Computed values

orthorhombic TiSnS4 in Imma was studied in PET-MAD-S 1.6 (machine-learned potential) (remark: without LO-TO splitting), where its highest zone-center phonon frequency equals 365 cm-1. Within LDA, the orthorhombic TiVO4 (010) surface in Cmmm (9.7 Å film) is found to have a mean distance to the nearest neighbour of 1.858 Å, a distance between the film's outermost nuclei of 8.784 Å and a shortest distance between two atoms of 1.766 Å. The (10-10) surface of 2H-SiC in P63mc (8.0 Å film, hydrogen-capped) was studied in optB88-vdW (remark: doubtful: it includes the strain energy of another functional's geometry), where its surface energy relative to the bulk and H2 molecules equals 0.087 J/m². The (100) surface of Zn4Se2TeS in I-42m (5.7 Å film) was studied in WC, where its ionization energy equals 5.8 eV.